DFT results

cubic Ru₉Zn₇Sb₈ in No. 225 by r²SCAN => bulk modulus B 149 GPa
BiRu2O6 in P-31m by r²SCAN => magnetic moment per atom 0.00 μB per atom